DFT results

Crystal & Case & Theory & Remark & Result \\
\hline
amorphous TiO2 & Lu on Ti's site, mean over sites & HSE06 & this method failed its lab check; a learned potential made the glass & (0/-1) level relative to the valence band maximum 1.10 eV; (0/-1) level's depth below the conduction band minimum 3.14 eV \\
a-Y40O60 & Zn_Y, average over sites & r²SCAN & the same calculation in HSE06 failed its lab check; a learned potential made the glass & (0/-1) level relative to the valence band maximum 0.25 eV \\
a-Hf33.33O66.67 & Re_Hf, average over sites & r²SCAN & the same calculation in HSE06 failed its lab check; a learned potential made the glass & (+3/+2) level relative to the valence band maximum 0.82 eV; (+2/+1) level relative to the valence band maximum 1.29 eV; (+1/0) level relative to the valence band maximum 2.21 eV; (0/-1) level relative to the valence band maximum 2.99 eV \\
amorphous Al2O3 & Fe on Al's site, mean over sites & HSE06 & this method failed its lab check; a learned potential made the glass & (+1/0) level relative to the valence band maximum 0.77 eV; (+1/0) level's depth below the conduction band minimum 4.70 eV; (0/-1) level relative to the valence band maximum 3.58 eV; (0/-1) level's depth below the conduction band minimum 1.88 eV \\
a-Si33.33O66.67 & Se_O, average over sites & HSE06 & this method failed its lab check; a learned potential made the glass; HSE06 spreads holes too much in silica; often metastable & (0/-1) level relative to the valence band maximum 7.38 eV; (0/-1) level's depth below the conduction band minimum 0.12 eV \\
a-La20Al20O60 & Na_i, average over sites & HSE06 & this method failed its lab check; a learned potential made the glass & (+1/0) level relative to the valence band maximum 4.72 eV; (+1/0) level's depth below the conduction band minimum 0.54 eV \\
a-Si36.36O45.45N18.18 & H_i, average over sites & HSE06 & this method failed its lab check in oxides; a learned potential made the glass; HSE06 spreads holes too much in silica; the carrier often lies away from the defect & (+1/0) level relative to the valence band maximum 3.45 eV; (+1/0) level's depth below the conduction band minimum 2.00 eV; (0/-1) level relative to the valence band maximum 2.51 eV; (0/-1) level's depth below the conduction band minimum 2.94 eV \\